Simulation summary

[LAK on r2SCAN geometries] amorphous In-Ga-Zn oxide (In:Ga:Zn = 1:1:2), O atom (neighbours Ga at 1.91 Å (which has 4 O), Zn at 1.93 Å (3 O), Zn at 2.17 Å (4 O), In at 2.58 Å (6 O); 2.42 Å from the defect) at interstitial H (charge 0; as H on metal; nearest metals Zn at 1.8 Å, Zn at 1.8 Å, Ga at 2.5 Å, Zn at 2.9 Å and Zn at 3.0 Å) (remark: a learned potential made the glass; the structure isn't a minimum in HSE06; this form is never the stable one in HSE06): contact hyperfine parameter for O-17 = -37.0 MHz, ¹⁷O HFC tensor principal value of least magnitude = -19.5 MHz, ¹⁷O HFC tensor principal value of intermediate magnitude = -19.8 MHz, largest-magnitude ¹⁷O A-tensor principal component = -71.8 MHz
[RPBE//rev-vdW-DF2] cyclo[C(CHCH)CHCHCHCHCH]* on Mo(111) (remark: the same calculation in rev-vdW-DF2 missed its lab check): reaction energy of formation from gaseous CH4 and gaseous H2 = 9.24 eV
[r2SCAN on HSE06 geometries] low quartz (SiO2), V_Si, charge -3, spin 1/2, about C1 symmetry, nucleus: O with 1 Si at 1.61 Å, with the most spin (remark: HSE06, which gave the structure, may spread the hole too far): e²qQ/h for ¹⁷O = -10.2 MHz, net unpaired spin inside the atomic Voronoi polyhedron = 0.639 electrons
[HSE06 on r2SCAN+rVV10 geometries] planar-constrained hexagonal h-Al0.67Sc0.33N with 4.17% of the cations replaced by In, zero stress, one Al30Sc16In2N48 special quasirandom structure (SQS) (remark: not checked against measurements): relative energy with respect to the wurtzite phase = 89.9 meV per formula unit
[ωB97X-D3(BJ)] TS for the homogeneous vapor-phase exchange of ligands that converts Nb(CH3)3Cl2 and Si2H6 into NbH(CH3)3Cl and SiH3SiH2Cl, on the S = 0 spin surface: length of the breaking Nb–Cl bond = 2.57 angstrom, Mayer bond order for the Nb-Cl bond being cleaved = 0.61, length of the breaking Si–H bond = 1.63 angstrom, Mayer bond order for the Si-H bond being cleaved = 0.41, Nb-H distance (forming bond) = 1.82 angstrom, BO_Mayer(Nb–H) of the forming bond = 0.47
[r2SCAN+rVV10//rev-vdW-DF2] adsorbed SiH2N(C(CH3)(NCH3))(CH3) on the Si-terminated NiSi2(111) surface (remark: the same calculation in rev-vdW-DF2 missed its lab check): formation energy ΔE_f with respect to gaseous CH4, NH3, SiH4 and H2 = 3.05 eV
[transition-state theory on optB88-vdW//r2SCAN+rVV10 (no better than guessing on published processes)] clean Cu(111) surface versus an a-SiO2 surface with 4.1 OH groups per nm², initial uptake of MoCl5 after the inhibitor pyridine (100 Pa; a full layer wherever it stays), precursor pressure of 10 Pa (remark: r2SCAN+rVV10 missed its lab check on sticking probabilities; first steps on ideal surfaces, not a film's selectivity; one patch of a glass that a learned potential made; the slab has a lower form; this approach missed its lab check on selectivity): log10(R_Cu(111)/R_SiO2) for uptake at 250 °C = 0.0, log10(R_Cu(111)/R_SiO2) for uptake at 400 °C = 0.4, log10(R_Cu(111)/R_SiO2) for uptake at 550 °C = 0.3
[PBEsol + harmonic transition-state theory on rescaled r2SCAN geometries and vibrations] TaN (P-62m), interstitial Cl (Cl_i) diffusion, at rest Cl takes a site of N and pushes that atom out, in the fastest direction, nearly isotropic, under 1 bar each of HCl and H2, as if the solution stayed dilute and no compound formed (remark: not checked against measurements; the small cell strains the interstitial, raising its energy; the small cell strains the saddle, raising its energy; one saddle of the network is mostly a move of host atoms, with an assumed prefactor; a lower path may have been missed): log10 permeability in atoms/(m·s) at 100 °C = -133.9, log10 permeability in atoms/(m·s) at 400 °C = -66.5, log10 permeability in atoms/(m·s) at 800 °C = -35.2